monoclinic SnTeSe4 (No. 12) (T/K = 600) was studied in r²SCAN+rVV10, where its ω at 50% κ_ph accumulation equals 36 1/cm and its ω at 90% κ_ph accumulation equals 99 1/cm. Within HSE06 + spin-orbit coupling, electrons in monoclinic La2N2S (No. 15) is found to have a Seebeck coefficient S at T = 900 K and doping concentration 1e+18 cm⁻³ of -721 μV/K, a Seebeck coefficient S at T = 900 K and doping concentration 1e+19 cm⁻³ of -543 μV/K, a Seebeck coefficient S at T = 900 K and doping concentration 1e+20 cm⁻³ of -348 μV/K and a Seebeck coefficient S at T = 900 K and doping concentration 1e+21 cm⁻³ of -163 μV/K. orthorhombic magnesium heptaboride (MgB7) (No. 74) was studied in DFT-r2SCAN, where its VBM shift per unit temperature at 300 K excluding lattice expansion equals 0.24 meV/K, its VBM ZPR (fixed lattice) equals 144 meV and its VB edge energy shift ΔE_v at 300 K excluding lattice expansion equals 187 meV. Within r²SCAN + spin-orbit coupling, monoclinic AgZn2GaSe4 (silver zinc gallium selenide) (No. 6) (remark: The undoped crystal's own electrons and holes change the coefficient by 10 μV/K or more up to 10¹⁹ per cm³ at 300 K, up to 10²⁰ at 600 K and up to 10²⁰ at 900 K, and the second set's often at heavier doping and lower temperature too. Those values, of which some even have their sign reversed, hang on the gap, and on giving electrons and holes the same relaxation time. r2SCAN usually makes a gap too narrow. HSE06 gives these bands a gap of 0.53 eV) is found to have an undoped electrical conductivity over relaxation time at 300 K of 0.48 ×10¹⁸ per Ω m s, an undoped electrical conductivity over relaxation time at 600 K of 1.6 ×10¹⁸ per Ω m s and an undoped electrical conductivity over relaxation time at 900 K of 3.1 ×10¹⁸ per Ω m s. Within DFT-r2SCAN, Cd2TeSe (I-42d) (remark: signs depend on the cell's orientation) is found to have a second-order nonlinear coefficient d14 of -50.9 pm/V. Within DFT-r2SCAN, AgAuF6 (P312) is found to have a first moment of the normalized silver partial phonon density of states of 121 1/cm, a first moment of the normalized gold partial phonon density of states of 183 1/cm and a first moment of the normalized fluorine partial phonon density of states of 282 1/cm. Holes in orthorhombic La2CuSbS5 (No. 46) was studied in r²SCAN + spin-orbit coupling, where its Seebeck coefficient S at T = 300 K and doping concentration 1e+18 cm⁻³ equals 685 μV/K, its Seebeck coefficient S at T = 300 K and doping concentration 1e+19 cm⁻³ equals 487 μV/K, its Seebeck coefficient S at T = 300 K and doping concentration 1e+20 cm⁻³ equals 296 μV/K and its Seebeck coefficient S at T = 300 K and doping concentration 1e+21 cm⁻³ equals 130 μV/K. Within HSE06 + spin-orbit coupling, holes in trigonal HgCdS2 (mercury cadmium sulfide) (No. 156) is found to have a Seebeck coefficient S at T = 300 K and doping concentration 1e+18 cm⁻³ of 549 μV/K, a Seebeck coefficient S at T = 300 K and doping concentration 1e+19 cm⁻³ of 352 μV/K, a Seebeck coefficient S at T = 300 K and doping concentration 1e+20 cm⁻³ of 165 μV/K and a Seebeck coefficient S at T = 300 K and doping concentration 1e+21 cm⁻³ of 57 μV/K.